Formula & Case & Theory & Result \\
\hline
second transition state in the aqueous cleavage of the Si-H bond of Si(OSiH3)3-H (a cluster model of silicon's native oxide) by F⁻ with NH4⁺ & 3 further explicit waters, etchant at 1 mol/L, its parts already together, associative path; at this point: Si-H breaks and 2 H transfers & B3LYP-D4/C-PCM & Si–H(leaving group) distance 2.284 angstrom; imaginary frequency magnitude 1095 cm-1 \\
gaseous SiH2(CO) & - & PBE0-D3(BJ) & r(Si-H) between the central atom and the ligand 1.514 angstrom; r(Si-C) between the central atom and the ligand 1.867 angstrom; partial charge on the central Si from IAO population analysis 0.08 e; Bader partial charge on the Si centre 1.58 e \\
gaseous SiHEt2⁺ & singlet, cation of: diethylhydridosilicon & ωB97X-D3(BJ) & Si(center)–H(ligand) distance 1.473 angstrom; min. Si-C distance (centre to ligand) 1.801 angstrom; longest centre–ligand distance r_max(Si–C) 1.830 angstrom; C–Si–C angle 123 deg; smallest ∠(C–Si–H) 117 deg; maximum C-Si-H angle 120 deg \\
first intermediate in the aqueous oxidation of the Si-H bond of Si(SiH3)2(OH)-H (a cluster model of silicon) by peracetic acid & 3 further explicit waters, etchant at 1 mol/L, multistep oxidation; at this point: adduct & B3LYP-D4/C-PCM & Si–H(leaving group) distance 1.487 angstrom \\
second transition state in the aqueous cleavage of the Si-H bond of Si-H at a corner of a ten-atom cage cut from silicon and capped with H, as on a (111) face (a cluster model of silicon) by HF2⁻ & 3 further explicit waters, etchant at 1 mol/L, associative path; at this point: Si-H breaks and H transfer & B3LYP-D4/C-PCM & Si–H(leaving group) distance 1.824 angstrom; imaginary frequency magnitude 441 cm-1 \\
gaseous SiH(NCO) & name: hydrido(isocyanato)silicon & ωB97X-D3(BJ) & distance between the silicon and hydrogen atoms 1.522 angstrom; distance between the silicon and nitrogen atoms 1.733 angstrom; hydrogen–silicon–nitrogen angle 95 deg \\
the gas-phase silylation SiH(CH3)3 + SiH4 → CH3Si(CH3)2SiH3 + H2 & - & ωB97X-D3(BJ) & length of the reacting Si–H bond in the first reactant 1.49 angstrom; Mayer bond index for the Si-H bond that reacts in the first reactant 0.94; Hirshfeld partial charge on the Si atom of the first reactant 0.36 e; separation between the H and Si atoms of the second reactant's reacting bond 1.48 angstrom; Mayer bond index for the H-Si bond that reacts in the second reactant 0.96 \\
intermediate in the aqueous cleavage of the Si-H bond of Si(SiH3)F2-H (a cluster model of silicon) by F⁻ & 3 further explicit waters, etchant at 1 mol/L, associative path; at this point: adduct & B3LYP-D4/C-PCM & Si–H(leaving group) distance 1.506 angstrom; new Si–O bond length 2.124 angstrom; bond angle between the newly attached and departing groups 82 deg \\
gaseous SiH3(tBu) & name: (tert-butyl)silane & ωB97X-D3(BJ) & Si(center)–H(ligand) distance 1.490 angstrom; Si(center)–C(ligand) distance 1.883 angstrom; carbon–silicon–hydrogen angle 110 deg; H–Si–H angle 109 deg \\
reactant complex of the gas-phase oxidative addition RhCp(CO) + SiH2Cl2 → RhH(SiHCl2)Cp(CO) & S = 0 & ωB97X-D3(BJ) & Si-H internuclear distance for the bond broken in going from reactants to products 1.47 angstrom; Si-H Mayer bond order (bond broken by the reaction) 0.92; Rh–Si distance (bond formed in the reaction) 2.64 angstrom; MBO of the Rh–Si bond that forms in the reaction 0.40; Rh–H distance (bond formed in the reaction) 2.96 angstrom; MBO of the Rh–H bond that forms in the reaction 0.03 \\
exit-channel complex of the gas-phase AlH(CH₃)₂ + Si₂Cl₆ → Al(SiCl₃)(CH₃)₂ + SiHCl₃ silylation & S = 0 & ωB97X-D3(BJ) & Si–H distance (bond formed in the reaction) 1.46 angstrom; MBO of the Si–H bond that forms in the reaction 0.93 \\
gaseous SiH2FI⁺ & doublet, cation of: fluoroiodosilane & ωB97X-D3(BJ) & Si(center)–H(ligand) distance 1.466 angstrom; distance between the silicon and fluorine atoms 1.567 angstrom; distance between the silicon and iodine atoms 2.566 angstrom; fluorine–silicon–hydrogen angle 114 deg; fluorine–silicon–iodine angle 104 deg; H–Si–H angle 121 deg \\
gas-phase protolysis SiH3N(CH3)2 + N2H4 → SiH2(N(CH3)2)(NHNH2) + H2 & - & ωB97X-D3(BJ) & length of the reacting Si–H bond in the first reactant 1.49 angstrom; Mayer bond index for the Si-H bond that reacts in the first reactant 0.95; Hirshfeld partial charge on the Si atom of the first reactant 0.34 e; separation between the H and N atoms of the second reactant's reacting bond 1.02 angstrom; Mayer bond index for the H-N bond that reacts in the second reactant 0.99 \\
second transition state in the aqueous cleavage of the Si-H bond of Si(OSiH3)3-H (a cluster model of silicon's native oxide) by HF with HCl & 3 further explicit waters, etchant at 1 mol/L, its parts already together, associative path; at this point: Si-H breaks and H transfer & B3LYP-D4/C-PCM & Si–H(leaving group) distance 1.528 angstrom; imaginary frequency magnitude 323 cm-1 \\
the transition state of the gas-phase oxidative addition MoCl4 + SiH4 → MoH(SiH3)Cl4 & singlet path & ωB97X-D3(BJ) & breaking Si–H bond length 1.88 angstrom; Si–H Mayer BO (bond being broken) 0.21; length of the forming Mo–Si bond 2.53 angstrom; Mayer bond order (MBO) of the Mo–Si bond being formed 0.80; length of the forming Mo–H bond 1.67 angstrom; Mayer bond order (MBO) of the Mo–H bond being formed 0.69 \\
first transition state in the aqueous oxidation of the Si-H bond of Si(GeH3)2(OH)-H (a cluster model of SiGe) by HO2⁻ & 3 further explicit waters, etchant at 1 mol/L, multistep oxidation; at this point: Si-O forms & B3LYP-D4/C-PCM & Si–H(leaving group) distance 1.509 angstrom; imaginary frequency magnitude 97 cm-1; length of the forming Si–O bond 2.399 angstrom; angle between the forming bond and the leaving-group bond 176 deg \\
SiH(CH₃)₃ + Al(CH₃)₃ → Si(CH₃)₄ + AlH(CH₃)₂ ligand-exchange transition state in the gas phase & on the singlet potential energy surface & ωB97X-D3(BJ) & breaking Si–H bond length 1.69 angstrom; Si–H Mayer BO (bond being broken) 0.43; breaking Al–C bond length 2.05 angstrom; Al–C Mayer BO (bond being broken) 0.69; length of the forming Si–C bond 2.39 angstrom; Mayer bond order (MBO) of the Si–C bond being formed 0.43 \\
gaseous SiH(NSi2H6) & name: (disilylamido)hydridosilicon & ωB97X-D3(BJ) & Si(center)–H(ligand) distance 1.537 angstrom; Si(center)–N(ligand) distance 1.725 angstrom; H-Si-N angle (at the central atom) 95 degrees \\
the first transition state in the aqueous cleavage of the Si-H bond of Si(OH)3-H by F⁻ & 3 further explicit waters, etchant at 1 mol/L, associative path; at this point: Si-F forms & B3LYP-D4/C-PCM & Si–H(leaving group) distance 1.469 angstrom; imaginary frequency magnitude 130 cm-1; length of the forming Si–F bond 2.243 angstrom; angle between the forming bond and the leaving-group bond 77 deg \\
encounter complex for gas-phase conversion of SiH₂I₂ and AlCl₃ into SiHClI₂ and AlHCl₂ by ligand exchange & S = 0 & ωB97X-D3(BJ) & Si-H internuclear distance for the bond broken in going from reactants to products 1.47 angstrom; Si-H Mayer bond order (bond broken by the reaction) 0.94; Al-Cl internuclear distance for the bond broken in going from reactants to products 2.11 angstrom; Al-Cl Mayer bond order (bond broken by the reaction) 1.12; Si–Cl distance (bond formed in the reaction) 3.40 angstrom; MBO of the Si–Cl bond that forms in the reaction 0.06 \\
first transition state in the aqueous cleavage of the Si-H bond of Si(GeH3)2F-H (a cluster model of SiGe) by HF & 3 further explicit waters, etchant at 1 mol/L, associative path; at this point: Si-F forms and H transfer & B3LYP-D4/C-PCM & Si–H(leaving group) distance 1.479 angstrom; imaginary frequency magnitude 129 cm-1; length of the forming Si–F bond 2.364 angstrom; angle between the forming bond and the leaving-group bond 77 deg \\
gaseous SiH3(SMe)⁺ & doublet, cation of: (methanethiolato)silane & ωB97X-D3(BJ) & Si(center)–H(ligand) distance 1.468 angstrom; distance between the silicon and sulfur atoms 2.242 angstrom; smallest hydrogen–silicon–hydrogen angle 115 deg; widest H–Si–H angle 116 deg; smallest ∠(H–Si–S) 101 deg; maximum H-Si-S angle 103 deg \\
first transition state in the aqueous oxidation of the Si-H bond of Si-H at a corner of a ten-atom cage cut from silicon and capped with H, as on a (111) face (a cluster model of silicon) by H2O2 & 3 further explicit waters, etchant at 1 mol/L, multistep oxidation; at this point: Si-O forms and 2 H transfers & B3LYP-D4/C-PCM & Si–H(leaving group) distance 1.493 angstrom; imaginary frequency magnitude 370 cm-1; length of the forming Si–O bond 2.054 angstrom; angle between the forming bond and the leaving-group bond 86 deg \\
gaseous SiH2(nBu) & name: butyldihydridosilicon & ωB97X-D3(BJ) & Si(center)–H(ligand) distance 1.494 angstrom; Si(center)–C(ligand) distance 1.882 angstrom; smallest ∠(C–Si–H) 110 deg; maximum C-Si-H angle 111 deg; H–Si–H angle 109 deg \\
gaseous SiH2(py) & py: pyridine & PBE0-D3(BJ) & r(Si-H) between the central atom and the ligand 1.520 angstrom; r(Si-N) between the central atom and the ligand 1.931 angstrom; partial charge on the central Si from IAO population analysis 0.04 e; Bader partial charge on the Si centre 1.47 e \\
third transition state in the aqueous cleavage of the Si-H bond of Si(SiH3)(NH2)(OH)-H (a cluster model of silicon with nitrogen) by HF2⁻ & 3 further explicit waters, etchant at 1 mol/L, associative path; at this point: Si-H breaks and H transfer & B3LYP-D4/C-PCM & Si–H(leaving group) distance 1.762 angstrom; imaginary frequency magnitude 423 cm-1 \\
first transition state in the aqueous oxidation of the Si-H bond of Si(GeH3)2(OH)-H (a cluster model of SiGe) by H2O2 & 3 further explicit waters, etchant at 1 mol/L, multistep oxidation; at this point: Si-O forms and H transfer & B3LYP-D4/C-PCM & Si–H(leaving group) distance 1.534 angstrom; imaginary frequency magnitude 224 cm-1; length of the forming Si–O bond 2.000 angstrom; angle between the forming bond and the leaving-group bond 174 deg \\
intermediate in the aqueous oxidation of the Si-H bond of Si(GeH3)2F-H (a cluster model of SiGe) by peracetic acid & 3 further explicit waters, etchant at 1 mol/L, multistep oxidation; at this point: adduct & B3LYP-D4/C-PCM & Si–H(leaving group) distance 1.487 angstrom; new Si–O bond length 1.921 angstrom; bond angle between the newly attached and departing groups 89 deg \\
second transition state in the aqueous cleavage of the Si-H bond of SiF3-H by water & 3 further explicit waters, in pure water, associative path; at this point: H transfer & B3LYP-D4/C-PCM & Si–H(leaving group) distance 1.472 angstrom; imaginary frequency magnitude 483 cm-1 \\
second transition state in the aqueous cleavage of the Si-H bond of SiH(SiH3)2-H (a cluster model of silicon) by water (helped by HF) & 3 further explicit waters, etchant at 1 mol/L, associative path; at this point: Si-H breaks and H transfer & B3LYP-D4/C-PCM & Si–H(leaving group) distance 1.809 angstrom; imaginary frequency magnitude 444 cm-1 \\
gaseous SiH3 & - & PBE0-D3(BJ) & r(Si-H) between the central atom and the ligand 1.485 angstrom; partial charge on the central Si from IAO population analysis 0.30 e; Bader partial charge on the Si centre 2.00 e \\
gaseous SiH2(NEt2) & name: (diethylamido)dihydridosilicon & ωB97X-D3(BJ) & Si(center)–H(ligand) distance 1.497 angstrom; distance between the silicon and nitrogen atoms 1.721 angstrom; H–Si–H angle 110 deg; hydrogen–silicon–nitrogen angle 107 deg \\